Simulation summary

According to r2SCAN, rhombohedral Ir$_2$Ti$_3$C$_2$ [R$\bar{3}$m] has a shear modulus of 141 GPa and a modulus of elasticity in tension of 355 GPa. According to r2SCAN, monoclinic Ta$_7$Li$_2$C$_6$N$_2$ [C2/m] has a mean atomic volume of 11.4 Å3/atom. According to r2SCAN, Mn5Pd2 [Immm] has a shear modulus of 52 GPa and a modulus of elasticity in tension of 134 GPa. At the r2SCAN+rVV10 level, orthorhombic Ga$_2$CdSiP$_4$ [Pmn2$_1$] shows a formation energy per atom of -0.38 eV per atom.